SrCa2Zn2P4 (strontium calcium zinc phosphide) [C2/m] was studied in PBEsol+D3(BJ) (remark: doubtful: it includes the strain energy of another functional's geometry), where its energy of mixing from Sr3Zn2P4 and Ca3Zn2P4 in the C2/m structure equals 24.02 meV/atom.